DFT results

ωB97X-D3(BJ) predicts that gaseous NbI4⁺ (singlet, cation of: niobium tetraiodide) has a Hirshfeld charge on the Nb atom of 0.50 e and a Hirshfeld charge on each I atom of 0.12 e.
LAK on r2SCAN geometries predicts that an In atom (bonded to 4 O and 1 H; to 4 O without the defect; 1.98 Å from the defect) at an O vacancy holding two H (charge +2; as one H on metal and a hydroxyl; the missing O was bonded to 2 In and 1 Ga; nearest metals Ga at 1.7 Å, In at 2.0 Å, In at 2.3 Å, In at 3.6 Å and Zn at 4.6 Å) in amorphous InGaZnO4 of low density (4.75 g/cm³) (remark: such values missed their lab check, which had only other elements; a learned potential made the glass) has a quadrupole coupling C_Q of ¹¹⁵In of 177 MHz.
r2SCAN+rVV10 predicts that a full inhibitor layer of chlorotrimethylsilane (bound by SiMe3Cl → SiC3H9* + Cl*) on bare W(110) (1.48 nm² cell, 2.0 molecules per nm²) (remark: this method missed its lab check on layers' densities and losses; its electronic state is in doubt) has a mean reaction energy per molecule of -2.44 eV and a reaction energy of putting back the most weakly held molecule of -2.42 eV.
transition-state theory on optB88-vdW//r2SCAN+rVV10 gives the reaction MoCl5 → MoCl4* + Cl* at a full inhibitor layer of butanal (bound by butanal → C4H7O* + ½ H2; 5.9 per nm²) on bare Mo(110) slab (1.54 nm² cell, gas at 10 Pa) (remark: not checked against measurements; each molecule is taken to wait as the bound ion; from a constrained structure, not a true saddle; other bonds change too; the adsorbed precursor is ionized, so this holds only at about one per cell; the inhibitors move aside, over an unknown barrier; the product can fall back, so it assumes a further step that takes 1 s; the rate leaves out the wait in a deeper state, so may be far too fast; the top may be a constrained point on the way into the layer; with estimated vibrations) a log10 of the net rate per site in s⁻¹, ignoring competing reactions (250 °C) of -3.6, a log10 of the net rate per site in s⁻¹, ignoring competing reactions (400 °C) of -5.1 and a log10 of the net rate per site in s⁻¹, ignoring competing reactions (550 °C) of -6.8.
ωB97M-V//ωB97X-D3(BJ) gives gaseous Ru(PhEt)(chd) (name: (1,3-cyclohexadiene)(ethylbenzene)ruthenium) (remark: the ion is at best metastable) a C 2p share of the extra electron's orbital in the relaxed anion of 73 %, a Ru 4d share of the extra electron's orbital in the relaxed anion of 13 %, a share of the extra electron's orbital in the relaxed anion that lies outside the free atoms' occupied shells of 7 % and a root-mean-square radius of the extra electron's orbital in the relaxed anion of 2.4 Å.
rev-vdW-DF2 gives CH2CHCH(CH2)O(ads) → CH2CHCHCH2(ads) + O(ads) on the Ir(111) surface a C-O distance in the transition state (breaking bond) of 1.93 Å, a magnitude of the transition state's imaginary frequency (rigid slab) of 433 cm-1, a net Bader charge on the adsorbate in the transition state of -0.73 e and a zero-point correction to the forward barrier of -0.05 eV.
RPBE on rescaled PBEsol geometries gives the B step (close-packed, with a triangular microfacet) on the (111) surface of NiSi2 (fluorite structure, unreconstructed, terrace ending in a whole Si-Ni-Si layer, one layer high, from the vicinal (221) surface with terraces 11.0 Å wide, lowest-energy edge termination in PBEsol at midway chemical potentials, whose least coordinated atom is Ni with 6 neighbours, stoichiometric) (remark: such dipoles came out smaller than the few measured ones) a step dipole moment per period (positive if it lowers the work function) of -0.118 D.
LDA predicts that a 5-layer stack of BN in Ab Ba Ac Ba Ab stacking (sites lettered from the bottom, anions in capitals) (remark: not checked against measurements) has a lattice constant (fixed at the lone layer's) of 2.489 Å, an electrostatic potential step (vacuum above minus below) of 0.0 mV and an out-of-plane 2D polarization (positive upward) of 0.000 pC/m.
r²SCAN predicts that an O atom (bonded to 4 In; 3.51 Å from the defect) at interstitial H (charge -1; as a hydroxyl; nearest metals In at 2.6 Å, In at 2.7 Å, In at 2.8 Å, In at 2.9 Å and In at 3.1 Å) in a-InGaO (In:Ga = 3:1) (remark: not checked against measurements; a learned potential made the glass; it may ionize in a larger cell; metals trap two of the electrons, and in HSE06 such forms are almost never as stable as charge +1; without the cell's charged background, about 0.2 eV higher per unit of positive charge; with the core hole its sign may differ) has an initial-state O 1s binding-energy shift (relative to its element's mean in the defect-free film) of 0.36 eV and an initial-state O 1s binding-energy shift (relative to the same atom without the defect) of 0.08 eV.
HSE06 gives the H–H complex (H(i)–H(i)) in 2H-AlN (charge -1, spin 1/2, about C3v symmetry, nucleus: Al with 4 N at 1.87 to 1.90 Å, 3.67 Å from the atom with the most spin, mean of 3 alike) (remark: this charge is never the stable one; the isotropic part lacks core polarization) an isotropic ²⁷Al hyperfine coupling a of 3.55 MHz and an axial ²⁷Al hyperfine coupling b (A∥ = a + 2b) of 0.42 MHz.
r2SCAN-D4//ωB97X-D3(BJ) predicts that gaseous AlMe2(NiPr2) (name: (diisopropylamido)dimethylaluminium) (remark: this method's mean absolute error is over its lab check's limit) has a vertical ionization energy of 7.58 eV.
HSE06 gives a Re dopant on an In site (Re(In)) in zincblende InP (space group No. 216) a lowest stable charge of 0.00 e.